Calculated properties

(100) fresnoite-type Rb2V3O8 surface, outermost layer O, subsurface Rb / r2SCAN+U / outward relaxation of surface O atoms relative to the slab center: -0.12 angstrom